Simulation summary

| crystal | space group | system | method | theoretical HOMO-LUMO gap [eV] | total magnetization of the cell [μ_B] | largest on-site spin moment [μ_B] |
|---|---|---|---|---|---|---|
| K3NaFe2O8 | P-3m1 | Mn substituting for Fe, 1 in 4 | sX-LDA | 1.445 | 7 | 3.337 |